Calculated properties

[r²SCAN] CdFeO3 (space group No. 62): volume = 10.4 Å³ per atom
[PBE] CsLuCl4 (space group P2/c): volume = 38.2 Å³ per atom